[HSE06 hybrid DFT] oxygen-vacancy–hydrogen complex near the interface of an amorphous La₂O₃ film on amorphous SiO₂, 1.8 Å from interface 1 on the amorphous La₂O₃ side (remark: one site in one model; the passivant doesn't stay bonded at the defect; this method missed its lab check): isotropic hyperfine coupling constant A_iso of the 139La nucleus with the most spin density, charge state +2 = 475.3 MHz